We ran MACE-MPA-0 (machine-learned potential) on tetragonal Fe<sub>2</sub>RuPd (space group P4/mmm) (remark: not the ground state) and found that its incompressibility is 155 GPa.